{"formula": "HfZr2Co3", "sg": "P-3m1", "case": "(10-10) surface, 3.8 Å film", "xc": "HISS", "remark": "doubtful", "electron work function [eV]": 3.2}